DFT results

Within DFT (r2SCAN), ScS2 [P-1, #2] is found to have a net magnetic moment μ of 0.00 Bohr magnetons per atom.

Ti9Zn8N6 [P-3, #147] (NSP calculation) was studied in DFT (r2SCAN), where its E_f equals -1.07 eV/atom.

Within DD-RSH-CAM with spin-orbit coupling, SeO2 (selenious anhydride) [Pmc2_1, #26] is found to have a theoretical band gap of 6.70 eV.

the LiBaSb (11-24) surface [P6_3/mmc, #194] was studied in r2SCAN+rVV10, where its surface energy γ equals 0.70 J/m².

Ir3Si2 [P-3m1] (no spin) was studied in DFT (r2SCAN), where its E_f equals -0.68 eV/atom.

Within an optimally tuned hybrid with spin-orbit coupling, W3Te2S4 [C2] is found to have a theoretical band gap of 1.16 eV.

RbClO4 (rubidium perchlorate) [P6_3mc, #186] was studied in G₀W₀@r2SCAN, where its theoretical G0W0 band gap equals 10.05 eV.

Ti2Os [P-3m1, #164] was studied in DFT (r2SCAN), where its theoretical band gap equals 0.00 eV.